Within binary-encounter-Bethe (BEB) theory on G0W0 levels//ωB97X-D3(BJ), gaseous n-C3F7I (name: heptafluoro-1-iodopropane) (remark: not checked against measurements) is found to have a total electron-impact ionization cross section at 100 eV of 16.7 Å², a total electron-impact ionization cross section at 200 eV of 14.8 Å², a total electron-impact ionization cross section at 500 eV of 9.53 Å² and a total electron-impact ionization cross section at 1000 eV of 6.02 Å².

Within binary-encounter-Bethe (BEB) theory on G0W0 levels//ωB97X-D3(BJ), gaseous Si(CH2SiMe3)F3 (name: trifluoro(trimethylsilylmethyl)silane) (remark: not checked against measurements) is found to have a total electron-impact ionization cross section at 100 eV of 20.2 Å², a total electron-impact ionization cross section at 200 eV of 16.6 Å², a total electron-impact ionization cross section at 500 eV of 10.0 Å² and a total electron-impact ionization cross section at 1000 eV of 6.16 Å².

Within binary-encounter-Bethe (BEB) theory on G0W0 levels//ωB97X-D3(BJ), gaseous OBr2 (name: oxygen dibromide) (remark: not checked against measurements) is found to have a total electron-impact ionization cross section at 100 eV of 9.32 Å², a total electron-impact ionization cross section at 200 eV of 7.26 Å², a total electron-impact ionization cross section at 500 eV of 4.20 Å² and a total electron-impact ionization cross section at 1000 eV of 2.53 Å².

Within binary-encounter-Bethe (BEB) theory on G0W0 levels//ωB97X-D3(BJ), gaseous PbOCl2 (name: dichlorooxolead) (remark: not checked against measurements; too low, as an outer core shell is left out) is found to have a total electron-impact ionization cross section at 100 eV of 11.6 Å², a total electron-impact ionization cross section at 200 eV of 9.01 Å², a total electron-impact ionization cross section at 500 eV of 5.21 Å² and a total electron-impact ionization cross section at 1000 eV of 3.13 Å².

Within binary-encounter-Bethe (BEB) theory on G0W0 levels//ωB97X-D3(BJ), gaseous RuO2(OH) (name: hydroxodioxoruthenium) (remark: not checked against measurements) is found to have a total electron-impact ionization cross section at 100 eV of 9.94 Å², a total electron-impact ionization cross section at 200 eV of 8.57 Å², a total electron-impact ionization cross section at 500 eV of 5.40 Å² and a total electron-impact ionization cross section at 1000 eV of 3.37 Å².

gaseous SiMe3(OAc) (name: (acetato)trimethylsilane) was studied in binary-encounter-Bethe (BEB) theory on G0W0 levels//ωB97X-D3(BJ) (remark: not checked against measurements), where its total electron-impact ionization cross section at 100 eV equals 20.0 Å², its total electron-impact ionization cross section at 200 eV equals 16.1 Å², its total electron-impact ionization cross section at 500 eV equals 9.50 Å² and its total electron-impact ionization cross section at 1000 eV equals 5.77 Å².

gaseous FeO2 (name: iron dioxide) was studied in binary-encounter-Bethe (BEB) theory on G0W0 levels//ωB97X-D3(BJ) (remark: not checked against measurements; a ground state's spin is unsure), where its total electron-impact ionization cross section at 100 eV equals 6.83 Å², its total electron-impact ionization cross section at 200 eV equals 6.15 Å², its total electron-impact ionization cross section at 500 eV equals 4.07 Å² and its total electron-impact ionization cross section at 1000 eV equals 2.60 Å².

Within binary-encounter-Bethe (BEB) theory on G0W0 levels//ωB97X-D3(BJ), gaseous BCl3(OMe2) (name: trichloro(dimethyl ether)boron) (remark: not checked against measurements) is found to have a total electron-impact ionization cross section at 100 eV of 19.3 Å², a total electron-impact ionization cross section at 200 eV of 15.1 Å², a total electron-impact ionization cross section at 500 eV of 8.76 Å² and a total electron-impact ionization cross section at 1000 eV of 5.28 Å².

gaseous BCl2(NH2) (name: aminodichloroborane) was studied in binary-encounter-Bethe (BEB) theory on G0W0 levels//ωB97X-D3(BJ) (remark: not checked against measurements), where its total electron-impact ionization cross section at 100 eV equals 10.7 Å², its total electron-impact ionization cross section at 200 eV equals 8.35 Å², its total electron-impact ionization cross section at 500 eV equals 4.83 Å² and its total electron-impact ionization cross section at 1000 eV equals 2.91 Å².

Within binary-encounter-Bethe (BEB) theory on G0W0 levels//ωB97X-D3(BJ), gaseous B(SiMe3)Cl2 (name: dichloro(trimethylsilyl)borane) (remark: not checked against measurements) is found to have a total electron-impact ionization cross section at 100 eV of 20.7 Å², a total electron-impact ionization cross section at 200 eV of 15.9 Å², a total electron-impact ionization cross section at 500 eV of 9.09 Å² and a total electron-impact ionization cross section at 1000 eV of 5.44 Å².

Within binary-encounter-Bethe (BEB) theory on G0W0 levels//ωB97X-D3(BJ), gaseous TaCl4(NSi2H6) (name: tetrachloro(disilylamido)tantalum) (remark: not checked against measurements) is found to have a total electron-impact ionization cross section at 100 eV of 27.1 Å², a total electron-impact ionization cross section at 200 eV of 20.8 Å², a total electron-impact ionization cross section at 500 eV of 11.9 Å² and a total electron-impact ionization cross section at 1000 eV of 7.11 Å².

Within binary-encounter-Bethe (BEB) theory on G0W0 levels//ωB97X-D3(BJ), gaseous ZnBr2 (name: zinc dibromide) (remark: not checked against measurements) is found to have a total electron-impact ionization cross section at 100 eV of 10.6 Å², a total electron-impact ionization cross section at 200 eV of 8.39 Å², a total electron-impact ionization cross section at 500 eV of 5.09 Å² and a total electron-impact ionization cross section at 1000 eV of 3.18 Å².

Within binary-encounter-Bethe (BEB) theory on G0W0 levels//ωB97X-D3(BJ), gaseous GeMe3(OH) (name: hydroxytrimethylgermane) (remark: not checked against measurements) is found to have a total electron-impact ionization cross section at 100 eV of 14.6 Å², a total electron-impact ionization cross section at 200 eV of 11.5 Å², a total electron-impact ionization cross section at 500 eV of 6.71 Å² and a total electron-impact ionization cross section at 1000 eV of 4.05 Å².

gaseous SiCl4(NHMe2) (name: tetrachloro(dimethylamine)silicon) was studied in binary-encounter-Bethe (BEB) theory on G0W0 levels//ωB97X-D3(BJ) (remark: not checked against measurements), where its total electron-impact ionization cross section at 100 eV equals 24.2 Å², its total electron-impact ionization cross section at 200 eV equals 18.7 Å², its total electron-impact ionization cross section at 500 eV equals 10.7 Å² and its total electron-impact ionization cross section at 1000 eV equals 6.45 Å².

Within binary-encounter-Bethe (BEB) theory on G0W0 levels//ωB97X-D3(BJ), gaseous Bi(OH)3 (name: trihydroxobismuth) (remark: not checked against measurements) is found to have a total electron-impact ionization cross section at 100 eV of 10.3 Å², a total electron-impact ionization cross section at 200 eV of 8.53 Å², a total electron-impact ionization cross section at 500 eV of 5.17 Å² and a total electron-impact ionization cross section at 1000 eV of 3.17 Å².

Within binary-encounter-Bethe (BEB) theory on G0W0 levels//ωB97X-D3(BJ), gaseous SO2(OH) (name: hydroxodioxosulfur) (remark: not checked against measurements) is found to have a total electron-impact ionization cross section at 100 eV of 7.48 Å², a total electron-impact ionization cross section at 200 eV of 6.46 Å², a total electron-impact ionization cross section at 500 eV of 4.05 Å² and a total electron-impact ionization cross section at 1000 eV of 2.52 Å².

gaseous SnMeCl3 (name: trichloro(methyl)tin) was studied in binary-encounter-Bethe (BEB) theory on G0W0 levels//ωB97X-D3(BJ) (remark: not checked against measurements), where its total electron-impact ionization cross section at 100 eV equals 15.9 Å², its total electron-impact ionization cross section at 200 eV equals 12.1 Å², its total electron-impact ionization cross section at 500 eV equals 6.87 Å² and its total electron-impact ionization cross section at 1000 eV equals 4.10 Å².